Formula; Symmetry; Method; Average Bader volume of Ag [Å3]; Average Bader volume of La [Å3]; Average Bader volume of Ge [Å3]; Average Bader volume of S [Å3]
LaAgGe2S6; C2/c; DFT (r2SCAN); 22.3; 21.7; 13.3; 28.5